Computed values

According to HISS, a magnesium-on-hafnium substitution in HfO2 (Pca2_1, No. 29) (M_tot = 1 μ_B at q = -1, M_tot = 0 μ_B at q = -2) (remark: one charge is never the lowest (negative U); such values missed their lab check) has a PL band width W(0 K) for electron capture by the -1 state of 0.58 eV.
According to r²SCAN, a nitrogen-site vacancy next to a manganese-on-gallium substitution in wurtzite GaN (P6_3mc, No. 186) (net spin moment: 4 μB for charge +1, 5 μB for charge 0, metastable defect configuration for charge +1) (remark: such values missed their lab check) has a PL band width W(0 K) for electron capture by the +1 state of 0.40 eV.
At the DD-r2SCAN level, a carbon-site vacancy next to a vanadium-on-silicon substitution in 4H-SiC (P6_3mc, No. 186) (in the hh configuration (C on h, Si on h), M = 0 μB (q = -1) and 1 μB (q = -2), metastable structure at q = -2) (remark: such values missed their lab check) shows a spectral width of the emission at T = 0 K (h⁺ capture, initial q = -2) of 0.36 eV.
At the DD-r2SCAN level, a bismuth-on-hafnium substitution in HfSiO4 (I4_1/amd, No. 141) (M_tot = 1 μ_B at q = 0, M_tot = 0 μ_B at q = -1) (remark: such values missed their lab check) shows a PL band width W(0 K) for electron capture by the 0 state of 0.63 eV and a spectral width of the emission at T = 0 K (h⁺ capture, initial q = -1) of 0.57 eV.